Calculated properties

Q: What does r2SCAN meta-GGA give for migration of the S interstitial in theta-Al<sub>2</sub>O<sub>3</sub> (path: the lowest for long-range travel along one line, charge -2) (remark: a rival form or path lies close; it may have changed its form; not checked against measurements)?
A: The migration barrier at -2% biaxial strain in the (001) plane is 2.229 eV.

Task: estimate the r2SCAN meta-GGA result for migration of the Cl<sub>O</sub>–V<sub>O</sub> pair in rutile GeO<sub>2</sub> (path: the lowest for long-range travel, charge +1) (remark: a rival form or path lies close; it may have changed its form; not checked against measurements).
Answer: migration barrier at -2% biaxial strain in the (001) plane 5.097 eV

Q: What does r2SCAN meta-GGA give for Fe migration by the interstitial mechanism in HfSiO4 (I41/amd) (path: the lowest for long-range travel along one line, charge 0) (remark: the supercell may bias an open shell's anisotropy; a doubtful electronic state; it may have changed its form; not checked against measurements)?
A: The migration barrier at -2% biaxial strain in the (001) plane is 0.455 eV.